Calculated properties

DFT-PBEsol predicts that C interstitial migration in MnP-type nickel monosilicide (space group #62) (path: the lowest for long-range travel along one line) (remark: not checked against measurements) has a migration energy ΔEm of 0.92 eV. r2SCAN + SOC predicts that barium aluminum silicide (BaAl₂Si₂) (space group #139) (geometry optimized at the r²SCAN level) has a G/A (ballistic) across (001) of 0.168 ×10¹⁵ S/m², a G/A (ballistic) across (100) of 0.190 ×10¹⁵ S/m², a G/A (ballistic) across (110) of 0.195 ×10¹⁵ S/m², a G/A (ballistic) across (101) of 0.191 ×10¹⁵ S/m² and a G/A (ballistic) across (111) of 0.196 ×10¹⁵ S/m². r2SCAN on r2SCAN+rVV10 geometries gives an unsupported 8-cation-layer ZrO₂ (110) slab cleaved from the monoclinic P21/c phase (NH₃ uptake: 3 per 39 Å² per face) (remark: not checked against measurements; some molecules are loosely bound and turn easily; sensitive to the arrangement of H) an absolute electrostatic potential energy difference between the vacuum regions on either side of the slab of 0.00 eV. scalar-relativistic MP2 gives the isolated neutral K–Rh diatomic system (lowest electronic state found, relative to the separated-atom limit) (remark: not checked against measurements) an interaction potential at an internuclear distance of 1.8 Å of -0.109 eV and an interaction potential at an internuclear distance of 2 Å of -1.363 eV. r2SCAN+rVV10 gives a free-standing (112) slab of tetragonal (P42/nmc) HfO₂ with 8 cation layers (indexing cell 3.6 × 3.6 × 5.2 Å, biaxial strain: -3%, adsorbates: none) (remark: not checked against measurements; it may have no barrier to the lower form; only metastable; the k-mesh can miss a band edge) an IP (average of both sides) of 5.98 eV, an electron affinity averaged over both surfaces of 2.36 eV and a calculated E_gap (counting any surface states) of 3.6 eV. transition-state theory on rev-vdW-DF2//r2SCAN+rVV10 gives the reaction O-[C4H12NSi]* + Hf(MeCp)2Me2 → O-Hf(MeCp)2Me* + [C4H12NSi]Me (Hf(MeCp)2Me2 = dimethylbis(methylcyclopentadienyl)hafnium) at a full inhibitor layer of bis(dimethylamino)dimethylsilane (bound by SiMe2(NMe2)2 + H* → SiC4H12N* + C2H7N; 2.1 per nm²), less one molecule per cell, on a-SiO₂ with a surface OH coverage of 4.1 per nm² (1.45 nm² supercell, gas pressure 10 Pa) (remark: not checked against measurements; a higher saddle may lie on the way; from a constrained structure, not a true saddle; one patch of a glass that a learned potential made; the reference layer relaxed to a lower form; the slab has a lower form; the true top may be higher; with estimated vibrations) a log10 of the first-order rate constant for reaction of the adsorbed species, in s⁻¹, at 250 °C of -15.3. RPBE ΔSCF on r2SCAN+rVV10 geometries gives a C atom (in C2H5; bonded to 2 H and C, and to 2 Rh of the surface; one of 2 alike) of reacted GaEt3 (split into C2H5Ga (on Rh) and 2 × C2H5 (on Rh)) on bare Rh(111) slab (adsorbate coverage of 1.01 per nm²) (remark: its lab check passed, but had no case like this; other products may be lower) a binding energy of the C 1s photoemission line (zero at the Fermi level, calibrated using one measured line) of 283.94 eV. r2SCAN-D4/SMD//B3LYP-D4 predicts that Y–O bond cleavage by F⁻ in the yttrium silicate cluster model Y(OH)₂(H₂O)-OSi(OH)₃ in aqueous solution (3 additional explicit water molecules, 1 M etchant, pathway in which the metal first binds the incoming group) (remark: this method missed its lab check; includes the metal's uptake of water; the metal may hold too few waters; forms with a further bridge, which can be much lower, were left out) has a ΔGRC relative to isolated reactants (T = 25 °C) of -44.7 kJ/mol, a ΔG of TS1 for Y-F bond formation at 25 °C with respect to the separate reactants of -19.1 kJ/mol, a free-energy difference at 25 °C (first intermediate, with the bond intact and a non-water entering group attached to the metal, minus separated reactants) of -58.7 kJ/mol, a G_rel of the 2nd TS (2 H transfers, T = 25 °C, zero at isolated reactants) of -46.4 kJ/mol, a free energy of intermediate 2, with the bond unbroken and a new non-aqua ligand on the metal centre, relative to the isolated reactants at 25 °C of -39.7 kJ/mol and a Gibbs free energy change from the separated reactants to the product complex at 25 °C of -28.4 kJ/mol.